Calculated properties

Calculations on the removal of one surface atom as CF(g) on diamond(111), with one H on each top C atom, after replacing 18.3 H per nm² by F (0.88 nm² cell) with r2SCAN+rVV10 (remark: not checked against measurements; an upper bound) yield an energy of removal at the most favourable site found, using surface ligands where any are needed of 9.25 eV.